DFT results

Compound & Space group & Case & lab value & Method & Remark & Result \\
\hline
layered hexagonal MgMoN$_2$ & - & under biaxial strain of +3% in the (0001) plane, other dimensions fixed & - & PBEsol & - & average distance from each atom to its closest neighbor 2.155 Å; shortest Mo nearest-neighbour distance 2.143 Å; largest Mo–ligand distance in the first coordination shell 2.143 Å \\
La$_2$NiO$_4$ & I4/mmm & - & - & revTPSS & - & magnetic moment per atom 0.24 Bohr magnetons per atom \\
Ag$_3$CuS$_2$ & I4$_1$/a & under biaxial strain of +1.6% in the (001) plane, other dimensions fixed & - & DD-r²SCANH & - & strong optical absorption onset E$_{onset}$ at 10 μm⁻¹ 2.648 eV; R at 589 nm 28.27 %; n at 589 nm 3.267; n at 193 nm 1.960; extinction coefficient κ (λ = 193 nm) 1.718 \\
LN-type ZnSnO$_3$ & - & - & - & SevenNet-0 (machine-learned potential) & - & C$_{44}$ 60.66 GPa; ν$_{VRH}$ 0.330; polycrystalline longitudinal elastic wave velocity v$_l$ 6.245 km/s; transverse sound velocity v$_t$ of the polycrystalline aggregate 3.147 km/s; Debye temperature (elastic) 462.2 K \\
stannite-type Cu$_2$ZnSiS$_4$ & - & under biaxial strain of +1.6% in the (110) plane, other dimensions fixed & unstrained Cu2ZnSiS4 (wurtz-stannite, Pmn21): smallest direct gap = 3.48 eV (single crystal, E parallel to c, extrapolated to 0 K, piezoreflectance) & HSE06 & - & calculated E$_g$^dir 2.409 eV; median of the energy distribution of optical transitions 7.268 eV; E$_{strained}$ − E$_{unstrained}$ 5.574 meV/atom; direction-averaged in-plane stress σ$_{ip}$ (positive for tension) 3.593 GPa \\
C$_{16}$H$_{11}$N$_3$ & P-1 & under an applied pressure of 3 GPa & - & non-SCC DFTB+LJ (tight binding) & - & calculated E$_g$^dir 2.328 eV \\
ScV$_2$ & P6/mmm & - & - & PBEsol & - & calculated density 5.119 g cm⁻³; average distance from each atom to its closest neighbor 2.638 Å; lattice parameter along the a axis 4.456 Å; lattice parameter c 2.770 Å; ⟨d⟩ from the Sc site to its 14 NNs 2.900 Å \\
CuPt3Au3In3 & P3m1 & - & - & AM05 & doubtful: it includes the strain energy of another functional's geometry & E$_f$ -0.13 eV/atom \\